Fm-3m YH2(110) on Cc Cu2SnS3(010)
functional: r2SCAN+rVV10
closest atomic contact across the interface: 2.66 Å
potential step due to the interface dipole: -3.55 eV

α-Al(110) deposited on tetragonal AlGaAs2(100) [zincblende (110)]
functional: r2SCAN+rVV10 with HSE06 band edges
remark: this method failed a lab check: a barrier's change between two metals on one substrate
n-type Schottky barrier height: 0.994 eV
p-type Schottky barrier height: 0.756 eV

cubic TbHg(110) deposited on monoclinic YNbO4(010)
functional: r2SCAN+rVV10 with HSE06 band edges
remark: this method failed a lab check: a barrier's change between two metals on one substrate; 4f levels left out
n-type Schottky barrier height: 0.407 eV
p-type Schottky barrier height: 4.78 eV

R3m Ga3PO7(11-20) on P21/c La2SiO5(010)
functional: r2SCAN+rVV10 with HSE06 band edges
valence band step from La2SiO5 to Ga3PO7: -0.826 eV
conduction band step from La2SiO5 to Ga3PO7: -1.60 eV

tetragonal CuInSe2(110) covered by half-Heusler ThNiSn(110)
functional: r2SCAN+rVV10 with HSE06 band edges
valence band step from CuInSe2 to ThNiSn: 0.600 eV
conduction band step from CuInSe2 to ThNiSn: 0.0909 eV

Im-3m Ta(110) on P63/mmc Mg(0001)
functional: r2SCAN+rVV10
work of separation: 2.75 J/m2
closest atomic contact across the interface: 2.95 Å
ΔΦ (Ta relative to Mg): 1.02 eV

InSe(0001) (P6_3/mmc) covered by orthorhombic BiF3(101)
functional: r2SCAN+rVV10 with HSE06 band edges
valence band step from InSe to BiF3: -3.44 eV

Fm-3m YP(100) on P4/nmm CaHI(001)
functional: r2SCAN+rVV10 with HSE06 band edges
remark: this method failed a lab check: a barrier's change between two metals on one substrate
n-type Schottky barrier height: 0.728 eV
p-type Schottky barrier height: 3.19 eV